Computed values

At the optB86b-vdW on r²SCAN geometries level, Na on V's site in VN (P-6m2) (rich limits set by the pure elements or spontaneous vacancies, ignoring other compounds) (remark: not checked against measurements; a structure wasn't relaxed in its final electronic state) shows a solution energy of Na under V-rich conditions, relative to bulk Na of 5.38 eV and a solution energy of Na under N-rich conditions, relative to bulk Na of 2.64 eV.